Calculated properties

At the HSE06 hybrid DFT level, the Sn_Mg defect in cubic Mg3N2 (sublattice concentration 1/24) shows a lattice constant a of 9.984 Å, a mean distance from the doped site to its 4 nearest neighbours of 2.295 Å and a change in volume per atom of 1.961 %.